DFT results

compound; system; method; remark; solute segregation energy, referenced to a substitutional site in bulk Mo (negative values favour segregation) [eV]
W at the Σ11 (113)[1-10] symmetric tilt grain boundary in bcc Mo; substituting for Mo 2.7 Å from the boundary plane, one solute atom per 0.99 nm²; r2SCAN meta-GGA; this method missed its lab check; 0.03